DFT results

Crystal; Space group; Case; Theory; Remark; Result
fergusonite lutetium orthoniobate; -; -2% [010] uniaxial strain; r2SCAN+SOC; doubtful; hole effective mass mh* harmonically averaged over directions 2.046 m₀
BaPbIn4O8; Pm; -; r2SCAN; doubtful; hole effective mass mh* harmonically averaged over directions 3.057 m₀
NaFeAs2O6; R3; -; PBEsol; not the ground state; "hole effective mass mh* harmonically averaged over directions 5.819 m₀; largest on-site spin moment 3.918 Bohr magnetons"
Sc2Ge2O5; P-3m1; -; r2SCAN; doubtful; hole effective mass mh* harmonically averaged over directions 1.070 m₀
Lu2OS2; P2_1/c; under 2.5 GPa pressure; PBEsol; -; hole effective mass mh* harmonically averaged over directions 0.657 m₀
BaSrAs2O6; Cm; -; r2SCAN; -; "hole effective mass mh* harmonically averaged over directions 0.932 m₀; median optical transition energy 7.989 eV"
BaSrBi4O8; Cm; -; r2SCAN+D3(BJ); doubtful; hole effective mass mh* harmonically averaged over directions 1.865 m₀
BeCd3S2Se2; R3m; with the lattice vectors of BeZn3S2Se2; PBEsol; -; hole effective mass mh* harmonically averaged over directions 0.328 m₀
Cd2InSbO6; R3; -; r2SCAN+D3(BJ); -; hole effective mass mh* harmonically averaged over directions 2.336 m₀
Na2Ga2SeTe3; Fmm2; -1.2% isotropic strain within the (010) plane; PBEsol; -; "hole effective mass mh* harmonically averaged over directions 0.461 m₀; strain energy Es 1.824 meV per atom; average in-plane stress (σxx + σyy)/2 (tensile > 0) -0.827 GPa"
cubic barium zirconium oxide; Pm-3m; -3% isotropic strain within the (110) plane; vdW-DF-C09; -; "hole effective mass mh* harmonically averaged over directions 1.176 m₀; strain energy Es 29.32 meV per atom; average in-plane stress (σxx + σyy)/2 (tensile > 0) -11.25 GPa"
Ag2HfS2Se; C2/m; -1% uniaxial strain along [010]; r2SCAN; -; "hole effective mass mh* harmonically averaged over directions 0.648 m₀; strain energy Es 0.489 meV per atom; longitudinal stress in uniaxial tension (+) or compression (−) -0.668 GPa"